formula  system  functional  remark  O 1s binding energy shift in the initial-state approximation, relative to the O mean in the pristine film [eV]  defect-induced initial-state shift in the O 1s binding energy of the same atom [eV]
amorphous InGaZnO4 of low density (5.24 g/cm³)  O atom (bonded to 2 In and 1 Ga; 3.88 Å from the defect) at interstitial H (charge -1; as H on metal; nearest metals In at 1.8 Å, In at 1.9 Å, Zn at 2.8 Å, Zn at 3.0 Å and Zn at 3.3 Å)  DFT (r2SCAN)  not checked against measurements; a learned potential made the glass; usually not the lowest form at this charge; includes a lasting rearrangement of the glass; without the cell's charged background, about 0.2 eV higher per unit of positive charge; with the core hole its sign may differ  -0.43  0.30